formula; system; theory; remark; result
amorphous InGaZnO4 of low density (5.53 g/cm³); "O atom (bonded to 2 In, 1 Ga and 1 Zn; 3.16 Å from the defect) at an O vacancy holding two H (charge 0; as two H on metals; the missing O was bonded to 2 In and 2 Zn; nearest metals In at 2.0 Å, Zn at 2.2 Å, In at 2.3 Å, Zn at 2.5 Å and Zn at 3.5 Å)"; HSE06 on r2SCAN geometries; "such values missed their lab check; a learned potential made the glass"; ¹⁷O quadrupolar coupling constant C_Q 1.56 MHz
amorphous In-Ga-Zn oxide (In:Ga:Zn = 3:1:2); O atom (bonded to 1 In, 1 Ga and 2 Zn at 1.87 to 2.30 Å), defect-free, quenched sample 1; LAK on r2SCAN geometries; "such values missed their lab check; a learned potential made the glass; the sign means little, as η is near 1"; ¹⁷O quadrupolar coupling constant C_Q 2.73 MHz
amorphous 5:1:6 indium-gallium-zinc oxide; "O atom (bonded to 1 In, 1 Ga and 2 Zn; 3.28 Å from the defect) at an O vacancy (charge 0; the missing O was bonded to 1 In and 3 Zn; nearest metals In at 1.5 Å, Zn at 1.5 Å, Zn at 2.4 Å, Zn at 2.9 Å and In at 3.5 Å)"; HSE06 on r2SCAN geometries; "such values missed their lab check; a learned potential made the glass; it may ionize in a larger cell"; ¹⁷O quadrupolar coupling constant C_Q -3.27 MHz
amorphous 1:1:2 indium-gallium-zinc oxide; "O atom (bonded to 1 In and 2 Ga; 2.96 Å from the defect) at interstitial H (charge -1; as a hydroxyl; nearest metals Zn at 2.4 Å, Zn at 2.5 Å, Zn at 2.6 Å, In at 2.8 Å and Zn at 3.1 Å)"; r2SCAN; "such values missed their lab check; a learned potential made the glass; it may ionize in a larger cell; metals trap two of the electrons, and in HSE06 such forms are almost never as stable as charge +1"; "¹⁷O quadrupolar coupling constant C_Q 5.37 MHz; quadrupolar asymmetry parameter ηQ 0.28"
amorphous 1:2:1 indium-gallium-zinc oxide; "O atom (bonded to 3 In and 1 Ga; 3.40 Å from the defect) at interstitial H (charge -1; as a hydroxyl; nearest metals Ga at 2.5 Å, Ga at 2.6 Å, Ga at 2.9 Å, Ga at 3.0 Å and Zn at 3.2 Å)"; r2SCAN; "such values missed their lab check; a learned potential made the glass; metals trap two of the electrons, and in HSE06 such forms are almost never as stable as charge +1"; "¹⁷O quadrupolar coupling constant C_Q -2.61 MHz; quadrupolar asymmetry parameter ηQ 0.83"
a-InZnO (In:Zn = 1:3); "O atom (of a hydroxyl; neighbours Zn at 2.02 Å (which has 4 O), In at 2.23 Å (6 O), In at 2.50 Å (6 O); H at 0.993 Å; 0.99 Å from the defect) at interstitial H (charge +1; as a hydroxyl; nearest metals Zn at 2.1 Å, Zn at 2.4 Å, In at 2.6 Å, In at 2.7 Å and Zn at 2.7 Å)"; LAK on r2SCAN geometries; "such values missed their lab check; a learned potential made the glass; includes a lasting rearrangement of the glass"; "¹⁷O quadrupolar coupling constant C_Q -4.21 MHz; quadrupolar asymmetry parameter ηQ 0.61"
amorphous 10:1:1 indium-gallium-zinc oxide; O atom (bonded to 3 In and 1 Zn at 2.13 to 2.24 Å), defect-free, quenched sample 2; r2SCAN; "such values missed their lab check; a learned potential made the glass"; "¹⁷O quadrupolar coupling constant C_Q 1.42 MHz; quadrupolar asymmetry parameter ηQ 0.30"
a-GaZnO (Ga:Zn = 5:1); "O atom (bonded to 2 Ga and 1 Zn; 2.56 Å from the defect) at an O vacancy holding two H (charge 0; as two H on metals; the missing O was bonded to 2 Ga and 2 Zn; nearest metals Zn at 1.8 Å, Ga at 2.0 Å, Ga at 2.1 Å, Zn at 2.3 Å and Ga at 3.3 Å)"; r2SCAN; "such values missed their lab check; a learned potential made the glass"; "¹⁷O quadrupolar coupling constant C_Q 3.04 MHz; quadrupolar asymmetry parameter ηQ 0.64"
amorphous 1:3:2 indium-gallium-zinc oxide; O atom (bonded to 3 Ga at 1.88 to 1.96 Å), defect-free, quenched sample 4; HSE06 on r2SCAN geometries; "such values missed their lab check; a learned potential made the glass"; ¹⁷O quadrupolar coupling constant C_Q 4.73 MHz
amorphous In-Ga-Zn oxide (In:Ga:Zn = 1:3:6); O atom (bonded to 1 Ga and 2 Zn at 1.84 to 1.89 Å), defect-free, quenched sample 3; r2SCAN with semicore states; "such values missed their lab check; a learned potential made the glass"; ¹⁷O quadrupolar coupling constant C_Q 5.63 MHz
amorphous 2:1:3 indium-gallium-zinc oxide; "O atom (bonded to 1 In, 1 Ga and 2 Zn; 3.53 Å from the defect) at an O vacancy (charge +2; the missing O was bonded to 2 In and 1 Zn; nearest metals Zn at 2.1 Å, In at 2.2 Å, In at 2.3 Å, In at 3.3 Å and Zn at 3.5 Å)"; r2SCAN; "such values missed their lab check; a learned potential made the glass"; "¹⁷O quadrupolar coupling constant C_Q -1.29 MHz; quadrupolar asymmetry parameter ηQ 0.85"
a-GaZnO (Ga:Zn = 2:1); O atom (bonded to 2 Ga and 2 Zn at 1.90 to 2.16 Å), defect-free, quenched sample 1; HSE06 on r2SCAN geometries; "such values missed their lab check; a learned potential made the glass"; ¹⁷O quadrupolar coupling constant C_Q 4.26 MHz
a-InGaO (In:Ga = 1:5); "O atom (bonded to 1 In and 3 Ga; 3.26 Å from the defect) at an O vacancy (charge +2; the missing O was bonded to 3 Ga; nearest metals Ga at 2.0 Å, Ga at 2.2 Å, Ga at 2.3 Å, Ga at 3.2 Å and Ga at 3.9 Å)"; r2SCAN; "such values missed their lab check; a learned potential made the glass"; "¹⁷O quadrupolar coupling constant C_Q -1.51 MHz; quadrupolar asymmetry parameter ηQ 0.36"
amorphous 2:1:1 indium-gallium-zinc oxide; O atom (bonded to 3 In and 1 Ga at 2.00 to 2.26 Å), defect-free, quenched sample 6; LAK on r2SCAN geometries; "such values missed their lab check; a learned potential made the glass"; ¹⁷O quadrupolar coupling constant C_Q -1.39 MHz
amorphous In-Ga-Zn oxide (In:Ga:Zn = 1:1:4); "O atom (bonded to 2 In and 2 Zn; 3.00 Å from the defect) at an O vacancy holding two H (charge +2; as one H on metal and a hydroxyl; the missing O was bonded to 1 In and 3 Zn; nearest metals Zn at 1.9 Å, Zn at 2.0 Å, Zn at 2.4 Å, In at 2.6 Å and Ga at 3.1 Å)"; r2SCAN; "such values missed their lab check; a learned potential made the glass"; "¹⁷O quadrupolar coupling constant C_Q 3.41 MHz; quadrupolar asymmetry parameter ηQ 0.45"
amorphous In-Ga-Zn oxide (In:Ga:Zn = 2:3:1); "O atom (bonded to 2 Ga and 1 Zn; 2.40 Å from the defect) at an O vacancy holding one H (charge -1; as H on metal; the missing O was bonded to 1 In and 2 Ga; nearest metals Ga at 2.0 Å, In at 2.1 Å, Ga at 2.2 Å, Ga at 2.6 Å and Ga at 3.4 Å)"; LAK on r2SCAN geometries; "such values missed their lab check; a learned potential made the glass; it may ionize in a larger cell; metals trap two of the electrons, and in HSE06 such forms are almost never as stable as charge +1"; ¹⁷O quadrupolar coupling constant C_Q 4.70 MHz